Calculated properties

| Formula | Case | Functional | Remark | log10 of the rate constant of the forward reaction in s⁻¹ at 200 °C | log10 of the rate constant of the forward reaction in s⁻¹ at 300 °C | log10 of the rate constant of the forward reaction in s⁻¹ at 400 °C | log10 of the backward rate constant in site⁻¹ s⁻¹ at 300 °C and unit coverages |
|---|---|---|---|---|---|---|---|
| CCCHCHCC* fragmentation step giving CHCHCC* + C2* on an Mo(111) slab | - | harmonic transition-state theory on r2SCAN+rVV10//rev-vdW-DF2 | the same calculation in rev-vdW-DF2 missed its lab check on barriers | 0.3 | 2.6 | 4.2 | 0.5 |
| the reaction Ru(cyclo[CH2CHCHCHCHCH])(PhEt)* → Ru(PhEt)* + cyclo[CH2CHCHCHCHCH]* on Ru(0001) | PhEt: ethylbenzene | harmonic transition-state theory on optB88-vdW//rev-vdW-DF2 | the same calculation in rev-vdW-DF2 missed its lab check on barriers; the saddle has no imaginary mode on a rigid slab; the barrier may be far too high, as the path may not begin at the reactant's lowest pose; DFT didn't follow the whole path | 2.5 | 4.3 | 5.6 | -4.6 |